Calculated properties

BaP3 (space group No. 12)
functional: r2SCAN
crystal density: 3.82 g/cc
energy above the convex hull of competing phases: -33 meV/atom
energy of cohesion: 3.89 eV atom⁻¹

Rb2PaF7 (space group No. 15)
functional: r2SCAN+rVV10
crystal density: 5.50 g/cc
energy above the convex hull of competing phases: -35 meV/atom
energy of cohesion: 5.27 eV atom⁻¹

Ba3Sc2O6 (space group No. 139)
functional: r2SCAN
crystal density: 5.38 g/cc
energy above the convex hull of competing phases: -11 meV/atom
energy of cohesion: 6.16 eV atom⁻¹

C40 VSi2 (space group P6422)
functional: optB86b-vdW
crystal density: 4.67 g/cc
energy above the convex hull of competing phases: -143 meV/atom
density of states at the Fermi level: 0.69 per eV per atom
lab value: density = 4.71 g/cm³ (C40, calculated from X-ray cell)

melilite-type Ca2BeSi2O7
functional: r2SCAN
crystal density: 3.12 g/cc
energy above the convex hull of competing phases: -11 meV/atom
energy of cohesion: 6.34 eV atom⁻¹
lab value: density = 3.113 g/cm³ (gugiaite)

Mg2CdS3 (space group No. 43)
functional: r2SCAN+rVV10
crystal density: 3.06 g/cc
energy above the convex hull of competing phases: 39 meV/atom
energy of cohesion: 3.72 eV atom⁻¹

zinc-blende magnesium selenide
functional: r2SCAN+rVV10
crystal density: 3.29 g/cc
energy above the convex hull of competing phases: 24 meV/atom
energy of cohesion: 3.71 eV atom⁻¹
lab value: MgSe (cubic): density = 4.2 g/cm³; MgSe (phase not stated): cohesive energy = 662 kJ/mol (heats of formation)

TlGe3SbTe5 (space group R3m)
functional: r2SCAN+rVV10
crystal density: 6.67 g/cc
energy above the convex hull of competing phases: 26 meV/atom
energy of cohesion: 3.08 eV atom⁻¹